DFT-LDA predicts that AuSn4P2 in C2/m has a DOS within ~0.2 eV of EF of 0.317 states/eV per atom.